First-principles data

When a (041)-oriented surface of BaCu<sub>4</sub>Te<sub>2</sub> (space group Cmmm) is calculated with DFT (PBEsol), the work function is 3.93 eV. When the (110) surface of Fe2CoNi (space group Pmmm) is calculated with r2SCAN meta-GGA, the work function is 4.78 eV. When a (11-22)-oriented surface of MoZn<sub>2</sub> (space group P6<sub>3</sub>/mmc) is calculated with r2SCAN meta-GGA, the work function is 4.45 eV. When the (0001) surface of CsAu4 (space group P-6m2) is calculated with r²SCAN+rVV10, the work function is 1.59 eV.